Simulation summary

bare rutile SnO2(110), ordered monolayer of the thiol C4H10S (R-SH → RS* + H*, R = butyl, H* on a surface anion) / optB88-vdW on rev-vdW-DF2 geometries (remark: this kind of calculation missed its lab check; sensitive to the slab's thickness; at one density or more, the slab's gap closes, so charge may pass between its sides) / packing density with the lowest energy per molecule (out of 2.33, 3.11 and 4.66) 2.33 molecules/nm²
aqueous PO(OH)<sub>2</sub>-OPO(OH)<sub>2</sub> + OH⁻ reaction (P–O cleavage, cluster model of phosphosilicate glass), dissociative mechanism, 3 additional explicit waters, etchant concentration 1 mol/L / PBE0-D3(BJ)/SMD//B3LYP-D4 (remark: this method missed its lab check) / Gibbs energy of the reactant complex relative to the separated reactants (25 °C) -126.9 kJ/mol / Gibbs energy of the intermediate relative to the separated reactants (with the bond broken and nothing in its place, 25 °C) -12.0 kJ/mol / Gibbs energy of the product complex relative to the separated reactants (25 °C) -151.0 kJ/mol
chlorine-passivated Si<sub>0.5</sub>Ge<sub>0.5</sub>(100)-(2×1) surface with a single Cl on every dimer atom, reaction BCl3 → BCl2* + Cl* (with further changes of bonds, opening one of the surface's Si-Ge bonds), 1.22 nm² periodic slab, gas held at 10 Pa / transition-state theory on ωB97M-V//r2SCAN+rVV10 (remark: r2SCAN+rVV10 missed its lab check on sticking probabilities; one random arrangement of the alloy; other bonds change too; the product can fall back, so it assumes a further step that takes 1 s) / log10 of the net rate per site in s⁻¹, ignoring competing reactions (150 °C) -23.0 / log10 of the net rate per site in s⁻¹, ignoring competing reactions (250 °C) -21.1 / log10 of the net rate per site in s⁻¹, ignoring competing reactions (350 °C) -19.8 / log10 of the net rate per site in s⁻¹, ignoring competing reactions (450 °C) -18.9
Al-doped SiGe (F-43m, 2.2×10²⁰ cm⁻³, 0.926% of Si sites substituted), alloy with chemical order, periodic uncharged dopants, r2SCAN-optimized lattice of the undoped material, site-symmetry group -43m / r²SCAN (remark: not checked against measurements) / mean nearest-neighbor distance of Al 2.439 Å / displacement of Al from the lattice site 0.00 Å / mean nearest-neighbor distance of the replaced atom in the undoped host 2.402 Å